Ba1 F4 Ge1 O1 (Pbcm, orthorhombic), Al at the Ge position by r2SCAN with HSE06 band edges (remark: further charges may be stable) -> unpaired-electron count n_unp at a net charge of 0 1, unpaired-electron count n_unp at a net charge of -1 0.00